Simulation summary

* YNi4GaAl2 [R-3m], neutral Ga-on-Ni antisite (13-fold site), 32-atom cell: GGA-PBEsol (remark: doubtful: the average over energy may be far from the value at the Fermi level itself, and can even change the other way) electronic density of states near the Fermi level (within about 0.4 eV) 0.500 states/eV per atom
* ZrNbSn2Te2Se6 [Pm]: r2SCAN+D3(BJ) atomic volume 28 Å³ per atom
* OsK2RbO4(100) surface [I-4m2], 6.3 Å film: MACE-MPA-0+D3(BJ) (machine-learned potential) surface energy σ 0.7 J/m2
* Cu6Y2Ca [P6/mmm]: HSE (remark: doubtful: it includes the strain energy of another functional's geometry) ΔHf -0.2 eV atom⁻¹
* Al9PtMo2 [R3]: HSE electronic density of states near the Fermi level (within about 0.4 eV) 0.307 states/eV per atom
* B1 InAs(110) surface, 16.0 Å film: GGA-PBEsol electronic density of states near the Fermi level (within about 0.2 eV) 0.589 states/eV per atom
* Sr2LaRh [R3m], (11-20) surface, 10.4 Å film: N12 calculated bandgap 0.0 eV
* AlAg6 [R-3]: PET-OMat-S (machine-learned potential) atomic volume 17 Å³ per atom
* AlHf4P(101) surface [P4/mcc], 8.2 Å film: HSE (remark: doubtful: it includes the strain energy of another functional's geometry) surface energy σ 2.1 J/m2
* ordered LaNiGe0.5Si0.5 [P-6m2], platinum substitutional on nickel (next to 3 Ge), 1 in 8: GGA-PBEsol electronic density of states near the Fermi level (within about 0.4 eV) 0.897 states/eV per atom
* Fe2Al3 [I4/mmm], (001) surface, 7.1 Å film: DFT-LDA magnetic moment 0.0 μB per atom
* Pd2ScMg2(11-20) surface [P-3m1], 9.0 Å film: rev-vdW-DF2 WF 3.7 eV
* AlZnNi4Zr2(10-10) surface [P-3m1], 7.0 Å film: HSE WF 3.7 eV
* Au18Cu17Ag [R3m]: r2SCAN-L electronic density of states near the Fermi level (within about 0.4 eV) 0.309 states/eV per atom
* Ti3GeO8 [P-4m2], neutral oxygen vacancy (site 2 of 4), 48-atom cell: HSE (remark: doubtful) total magnetization of the cell 0.000 μ_B
* Sn3Sb2As(001) surface [I4/mmm], 17.9 Å film: r²SCAN (remark: doubtful) WF 4.3 eV
* Al6FeGe2(10-10) surface [P-62m], 17.5 Å film: WC WF 4.0 eV
* Rh3ZrGe2 [P6_3/mmc], gallium substitutional on germanium, 1 in 12: HISS electronic density of states near the Fermi level (within about 0.4 eV) 0.226 states/eV per atom
* MoZr2HfC4 [R3m], neutral hafnium vacancy, 32-atom cell: r2SCAN+SOC electronic density of states near the Fermi level (within about 0.4 eV) 0.348 states/eV per atom
* MnIr2Co [I-4m2]: TM magnetic moment 0.6 μB per atom
* CuNi4Y2As3 [P-4m2], neutral nickel vacancy (site 1 of 3), 30-atom cell, from the pure elements: r2SCAN+rVV10 ΔEf 0.6 eV
* ordered Sc2S2.5Se0.5(010) surface [C2/m], 5.5 Å film: r²SCAN electron affinity (EA) 4.5 eV
* AlPtFeHf [F-43m], gallium substitutional on aluminum, 1 in 8: PET-OMat-S (machine-learned potential) substitutional energy 0.5 eV
* CsHSe [P2_1/m]: MACE-MPA-0 (machine-learned potential) (remark: without LO-TO splitting) ω_max(Γ) 2277 cm^-1
* Ti2MoAu [Fm-3m]: DFT-LDA (remark: doubtful: it includes the strain energy of another functional's geometry) ΔHf -0.3 eV atom⁻¹
* B3N2As [P3m1], neutral boron on the arsenic site (site 1 of 2), 48-atom cell, from the pure elements: r2SCAN+rVV10 ΔEf -3.1 eV
* SnSe [I4/m], copper substitutional on tin, 1 in 12: DFT-LDA (remark: doubtful: it includes the strain energy of another functional's geometry) substitutional energy 1.1 eV
* Al4CdP4Se [R3m], neutral phosphorus on the aluminum site (site 1 of 4), 40-atom cell, from the pure elements: GGA-PBEsol ΔEf 2.6 eV
* SnIn9Au5 [Cm]: HSE electronic density of states near the Fermi level (within about 0.4 eV) 0.305 states/eV per atom
* BiCa4Te2I(100) surface [I4/mmm], 9.5 Å film: r²SCAN electron affinity (EA) 2.6 eV
* Al11Co [P-3m1]: PBEsol+DMFT largest local d moment surviving at long times in the paramagnet 0.341 μ_B, largest instantaneous d-electron local moment 1.378 μ_B
* AsSBr [P2_1/m], isolated sheet, 2 layers: TASK IP 6.4 eV